Calculated properties

crystal  space group  functional  semilocal electron affinity [eV]  semilocal ionisation energy [eV]  experiment
cinnabar cadmium telluride(10-12) slab  P3_121, No. 152  r2SCAN+rVV10  4.69  5.46  CdTe (F-43m): ionisation energy = 5.7 eV; CdTe (zinc blende, F-43m): electron affinity = 4.28 eV (300 K)